{"formula": "Ga2AlAs3", "sg": "Cc, #9", "xc": "MACE-MPA-0 (machine-learned potential)", "Θ_D (elastic) [K]": 310.5}
{"formula": "Zr2NbPd", "sg": "P4/mmm, #123", "xc": "PBEsol", "Θ_D (elastic) [K]": 288.0}
{"formula": "SnPtS2Te2", "sg": "Imm2, #44", "xc": "PBEsol", "Θ_D (elastic) [K]": 188.1}
{"formula": "RbKScSbTe4", "sg": "P2/m", "xc": "r²SCAN", "Θ_D (elastic) [K]": 200.9}